Simulation summary

compound & symmetry & theory & result \\
\hline
FeO$_2$SSr & P4/mmm & PET-OMat-S (machine-learned potential) & Hill shear modulus 37.21 GPa; VRH Young's modulus 97.34 GPa; stiffness matrix element C11 164.3 GPa; stiffness matrix element C12 104.7 GPa; stiffness matrix element C13 30.92 GPa; stiffness matrix element C33 128.4 GPa \\
beta-gallium monoselenide & - & DFT (LDA) & Hill shear modulus 18.55 GPa; VRH Young's modulus 46.68 GPa; structural energy difference relative to the P-6m2 form 0.53 meV per atom \\